First-principles data

Task: estimate the r2SCAN ΔSCF result for an O atom (of a hydroxyl; neighbours Zn at 2.01 Å (which has 4 O), Zn at 2.06 Å (5 O), In at 2.45 Å (6 O); H at 0.975 Å; 0.98 Å from the defect) at interstitial H (charge -1; as a hydroxyl; nearest metals Ga at 2.4 Å, Zn at 2.5 Å, Zn at 2.5 Å, In at 2.6 Å and In at 3.1 Å) in low-density amorphous structure of InGaZnO$_{4}$ at 5.24 grams per cubic centimetre (remark: a learned potential made the glass; metals trap two of the electrons, and in HSE06 such forms are almost never as stable as charge +1; includes a lasting rearrangement of the glass; without the cell's charged background, about 0.2 eV higher per unit of positive charge).
Answer: O 1s BE shift vs. mean O BE of the defect-free film 0.57 eV